DFT results

crystal	symmetry	method	energy separation ΔE to the next valence band [eV]
BaAsO2Cl	Cmcm	r2SCAN meta-GGA	1.16
Ba2Pd(PO4)2	C2/m	r2SCAN meta-GGA	0.15
RbNb2PSe10	Pc	r2SCAN+rVV10	0.00
Mg2GaSbN4	Pmn2_1	r2SCAN meta-GGA	0.02